{"compound": "non-crystalline InGaZnO4 formed by cooling at 270 kelvin per picosecond", "system": "Zn atom (bonded to 4 O; 3.15 Å from the defect) (the higher in coupling of 2 such) at interstitial H (charge +1; as a hydroxyl; nearest metals Ga at 2.4 Å, Zn at 2.4 Å, Zn at 2.6 Å, Zn at 2.9 Å and Zn at 3.2 Å)", "method": "r2SCAN", "remark": "such values missed their lab check; a learned potential made the glass", "C_Q (e²qQ/h) of ⁶⁷Zn [MHz]": 17.8, "asymmetry η_Q of the quadrupole coupling tensor": 0.77}